When K2UTiSe4 (P2/m) is calculated with r2SCAN+rVV10, the theoretical least direct gap is 0.23 eV and the theoretical band gap with spin-orbit coupling is 0.12 eV.